First-principles data

crystal & system & theory & remark & log10 of the reaction probability per collision from the gas (300 °C) \\
\hline
reaction AlH3(N(CH3)3)* → AlH2(N(CH3)3)* + H* on Al/Ir-terminated IrAl(110) precovered with 15.6 Ir per nm² & periodic surface cell of 1.02 square nanometres & harmonic transition-state theory on optB88-vdW//rev-vdW-DF2 & the same calculation in rev-vdW-DF2 missed its lab check on clean surfaces' barriers; may be too fast, as any rise to the separated fragments isn't counted & 0.0 \\